Computed values

Calculations on a neutral Si-on-Pt antisite in Nb2PtSi2 (space group P4/mbm) (30-atom cell, from the pure elements) with PET-MAD-S 1.6 (machine-learned potential) yield a formation energy of 2.11 eV.
With vdW-DF, we obtain for a neutral N interstitial in Ta6NbN7 (space group Amm2) (28-atom cell, from the pure elements) (remark: doubtful: it includes the strain energy of another functional's geometry) a formation energy of 5.78 eV.
With DFT (r2SCAN), we obtain for a neutral N interstitial in CaSeTeY (space group R3m, no. 160) (28-atom supercell, elemental reference states) a formation energy of -1.80 eV.
With MACE-MPA-0 (machine-learned potential), we obtain for a neutral missing Zr atom in Fe5Ti4Zr (space group P4/mmm, no. 123) (40-atom supercell, elemental reference states) a formation energy of 2.85 eV.
With PET-MAD-S 1.6 (machine-learned potential), we obtain for neutral interstitial Al in AlInSb2 (space group Pm, no. 6) (48-atom supercell, elemental reference states) a formation energy of 1.70 eV.
Calculations on a neutral Ca vacancy (next to 3 Ca, 1 La and 12 Ni) in Ca3LaNi8 (space group R3m) (36-atom cell, from the pure elements) with optPBE-vdW (remark: doubtful: it includes the strain energy of another functional's geometry) yield a formation energy of 0.66 eV.
With DFT (PBEsol), we obtain for a neutral missing Fe atom in FeNi5Pd2 (space group Pbam, no. 55) (32-atom supercell, elemental reference states) a formation energy of 1.76 eV.
Calculations on a neutral B vacancy in Sc2NbB6 (space group P6/mmm) (27-atom cell, from the pure elements) with PET-MAD-S 1.6 (machine-learned potential) yield a formation energy of 2.78 eV.
With DFT (PBEsol), we obtain for a neutral Mg antisite on the Ba site in AuBaMg (space group P31m, no. 157) (27-atom supercell, elemental reference states) a formation energy of 0.63 eV.
With hybrid DFT (HSE06), we obtain for a neutral Sc vacancy (site 1 of 2) in Sc4In3N7 (space group Immm) (28-atom cell, from the pure elements) (remark: doubtful: it includes the strain energy of another functional's geometry) a formation energy of 11.26 eV.
With MACE-MPA-0 (machine-learned potential), we obtain for a neutral missing Mn atom (site 2 of 2) in manganese silicon telluride (Mn3Si2Te6) (space group P-31c, no. 163) (44-atom supercell, elemental reference states) (remark: not the ground state) a formation energy of 0.31 eV.
With DFT (r2SCAN), we obtain for a neutral Ag vacancy (site 9 of 9) in Ag9BS6 (space group P1) (32-atom cell, from the pure elements) a formation energy of 0.50 eV.
Calculations on a neutral Te-on-In antisite in KInTe2 (space group I4/mcm) (32-atom cell, from the pure elements) with DFT (r2SCAN) yield a formation energy of 2.74 eV.
With hybrid DFT (HSE06), we obtain for neutral interstitial Se in SeTeTlY (space group R3m, no. 160) (28-atom supercell, elemental reference states) (remark: doubtful: it includes the strain energy of another functional's geometry) a formation energy of 0.67 eV.
Calculations on a neutral missing Ge atom in AsGeSc4Te2 (space group P2/m, no. 10) (32-atom supercell, elemental reference states) with DFT-LDA (remark: doubtful: it includes the strain energy of another functional's geometry) yield a formation energy of 3.02 eV.
With DFT (r2SCAN), we obtain for a neutral missing Ru atom in a sheet of ruthenium monosulfide (RuS) (36-atom simulation cell, Ru-rich chemical potentials) a formation energy of 0.79 eV.
With OFR2, we obtain for a neutral La vacancy in La3AlO (space group Pm-3m) (40-atom cell, from the pure elements) (remark: doubtful: it includes the strain energy of another functional's geometry) a formation energy of 1.84 eV.
Calculations on a neutral Mo-on-Co antisite (site 1 of 3) in TaMoCo4 (space group C2/m) (36-atom cell, from the pure elements) with r²SCAN+rVV10 (remark: doubtful: it includes the strain energy of another functional's geometry) yield a formation energy of 0.47 eV.
Calculations on a neutral Cd-on-Zn antisite (next to 1 Se and 3 Te) in Cd2Zn2SeTe3 (space group Pm) (32-atom cell, from the pure elements) with DFT (r2SCAN) yield a formation energy of 0.07 eV.
Calculations on a neutral missing Ru atom in Mo3NiRu2 (space group P-6m2, no. 187) (54-atom supercell, elemental reference states) with DFT-LDA (remark: doubtful: it includes the strain energy of another functional's geometry) yield a formation energy of 3.31 eV.
Calculations on a neutral Ga antisite on the P site (next to 1 B) in Al2BGaP4 (space group P3m1, no. 156) (32-atom supercell, elemental reference states) with DFT (r2SCAN) yield a formation energy of 2.42 eV.
Calculations on a neutral missing Al atom in AlCuF6 (space group R-3, no. 148) (32-atom supercell, elemental reference states) with DFT (PBEsol) yield a formation energy of 15.82 eV.
With DFT (r2SCAN), we obtain for a neutral missing F atom in F4Fr5H (space group I4/m, no. 87) (30-atom supercell, elemental reference states) a formation energy of 6.02 eV.
Calculations on a neutral missing Al atom (6-fold site) in aluminum(III) oxide (Al2O3) (space group P63/mmc, no. 194) (40-atom simulation cell, Al-rich chemical potentials) with hybrid DFT (HSE06) (remark: doubtful: it includes the strain energy of another functional's geometry) yield a formation energy of 12.55 eV.
Calculations on a neutral O vacancy (next to 1 Hf, 1 Ti and 1 W) in Hf2WTiO8 (space group C2) (36-atom cell, from the pure elements) with DFT (r2SCAN) yield a formation energy of 5.59 eV.
With r²SCAN+D4, we obtain for a neutral missing Sr atom in Ag3Ga2Sr (space group P6/mmm, no. 191) (36-atom supercell, elemental reference states) a formation energy of 2.21 eV.
Calculations on a neutral missing As atom (site 2 of 5) in As5Ga4In2P (space group Cm, no. 8) (36-atom supercell, elemental reference states) with DFT (PBEsol) yield a formation energy of 3.10 eV.
With PET-OMAD-S (machine-learned potential), we obtain for a neutral C interstitial in IrRhSr6 (space group Amm2, no. 38) (24-atom supercell, elemental reference states) a formation energy of 0.91 eV.
With DFT (r2SCAN), we obtain for a neutral Cu antisite on the Ag site in AgCu6Ir (space group P4/mmm, no. 123) (32-atom supercell, elemental reference states) a formation energy of -0.22 eV.
Calculations on neutral interstitial Br in caesium magnesium bromide (CsMgBr3) (space group P63/mmc, no. 194) (30-atom supercell, elemental reference states) with DFT-LDA (remark: doubtful: it includes the strain energy of another functional's geometry) yield a formation energy of 0.52 eV.
With PET-OMAD-S (machine-learned potential), we obtain for a neutral missing La atom (site 2 of 3) in La5Mg6Sr (space group C2/m, no. 12) (24-atom supercell, elemental reference states) a formation energy of 1.34 eV.
Calculations on a neutral Si antisite on the Ag site in AgBaSi (space group Immm, no. 71) (24-atom supercell, elemental reference states) with DFT (PBEsol) yield a formation energy of -0.50 eV.